FeNi<sub>3</sub> [Pmmn, No. 59], applied [100]–[001] shear of +4.5%
functional: PBEsol
mean distance to the nearest neighbour: 2.412 Å
shortest distance from Fe to its first shell of neighbours: 2.410 Å
longest distance from Fe to its first shell of neighbours: 2.528 Å

PtZrS<sub>4</sub> [C2/m, No. 12], (100) in-plane biaxial strain of +1.5%, no out-of-plane cell relaxation
functional: PBE+D3(BJ)
mean distance to the nearest neighbour: 2.455 Å
shortest distance from S to its first shell of neighbours: 2.432 Å
longest distance from S to its first shell of neighbours: 2.576 Å

AgLi<sub>2</sub>HF<sub>2</sub> [P-3m1, No. 164], (0001) in-plane biaxial strain of -2.25%, no out-of-plane cell relaxation
functional: PBEsol
mean distance to the nearest neighbour: 2.054 Å
shortest distance from H to its first shell of neighbours: 2.017 Å
longest distance from H to its first shell of neighbours: 2.017 Å

Zn<sub>5</sub>Ni<sub>4</sub>Pt [C2/m, No. 12], +3% strain along [100], no Poisson relaxation
functional: PBEsol
mean distance to the nearest neighbour: 2.486 Å
shortest distance from Ni to its first shell of neighbours: 2.458 Å
longest distance from Ni to its first shell of neighbours: 2.745 Å

hexagonal Na3Sb [P63/mmc], on the lattice of Na3Bi
functional: PBE
mean distance to the nearest neighbour: 3.194 Å
mean distance from the Sb site to its 11 nearest neighbours: 3.389 Å

GeSb<sub>2</sub>S<sub>4</sub> [I-4m2, No. 119], keeping the GeSb<sub>2</sub>Se<sub>4</sub> lattice
functional: PBE
mean distance to the nearest neighbour: 2.783 Å
mean distance from the S site to its first shell of neighbours: 2.847 Å

Ni<sub>3</sub>CoSi<sub>8</sub> [Cmmm, No. 65], +1.6% strain along [010], no Poisson relaxation
functional: PBEsol
mean distance to the nearest neighbour: 2.312 Å
shortest distance from Ni to its first shell of neighbours: 2.323 Å
longest distance from Ni to its first shell of neighbours: 2.351 Å

Ni<sub>2</sub>CoPtSi<sub>2</sub> [P3m1, No. 156], keeping the PtPdNi<sub>2</sub>Si<sub>2</sub> lattice
functional: LDA
mean distance to the nearest neighbour: 2.336 Å
mean distance from the Co site to its 10 nearest neighbours: 2.541 Å